Computed values

With HSE06//r²SCAN+rVV10, we obtain for 4H-SiC(000$\bar{1}$) with a full H monolayer on the surface C atoms, after 3.1 nm⁻² of the H have been replaced by Br (surface area of 0.98 nm² per cell) (remark: on the hexagonally stacked one of this polytype's two terraces; r2SCAN+rVV10 missed its lab check on level shifts) a ΔE$_{vac}$ vs. the unmodified surface (referenced to the potential deep in the slab) of 1.18 eV.
With rev-vdW-DF2//r²SCAN+rVV10, we obtain for initially bare rutile GeO2(110), after replacing 0.9 O per nm² by S (1.07 nm² cell) (remark: sensitive to the slab's thickness) a ΔE$_{vac}$ vs. the unmodified surface (referenced to the potential deep in the slab) of -0.03 eV.
Calculations on Si(111):H (one H atop each top-layer Si atom) at an added H coverage of 3.5 per nm² (surface area of 1.15 nm² per cell) with rev-vdW-DF2//r²SCAN+rVV10 (remark: a rebuilt layer, which a real surface needn't reach; r2SCAN+rVV10 missed its lab check on level shifts) yield a ΔE$_{vac}$ vs. the unmodified surface (referenced to the potential deep in the slab) of 0.00 eV.
Calculations on Ge(110), with one H on each top Ge atom, after replacing 8.8 H per nm² by Cl (1.36 nm² cell) with HSE06//r²SCAN+rVV10 (remark: r2SCAN+rVV10 missed its lab check on level shifts) yield a ΔE$_{vac}$ vs. the unmodified surface (referenced to the potential deep in the slab) of 1.93 eV.
With HSE06//r²SCAN+rVV10, we obtain for β-Si$_3$N$_4$(0001) terminated with 6.0 NH$_2$ and 6.0 NH per nm², at an adsorbed HF coverage of 1.3 per nm² (surface area of 1.50 nm² per cell) a ΔE$_{vac}$ vs. the unmodified surface (referenced to the potential deep in the slab) of 0.10 eV.
Calculations on anatase TiO$_2$(001), initially bare, in which S has replaced 0.8 O nm⁻² (surface area of 1.28 nm² per cell) with r²SCAN+rVV10 (remark: the starting surface has a lower form) yield a ΔE$_{vac}$ vs. the unmodified surface (referenced to the potential deep in the slab) of 0.34 eV.
Calculations on initially clean rutile SnO$_2$(110) with 7.0 O atoms per nm² each replaced by 2 Br atoms (surface area of 1.29 nm² per cell) with RPBE//r²SCAN+rVV10 (remark: a rebuilt layer, which a real surface needn't reach; sensitive to the slab's thickness) yield a ΔE$_{vac}$ vs. the unmodified surface (referenced to the potential deep in the slab) of -0.02 eV.
With r²SCAN+rVV10, we obtain for a restructured bare (001) surface of monoclinic ZrO$_2$ following exchange of 0.9 oxygen atoms per nm² for 2 Br apiece (surface area of 1.07 nm² per cell) a ΔE$_{vac}$ vs. the unmodified surface (referenced to the potential deep in the slab) of 0.34 eV.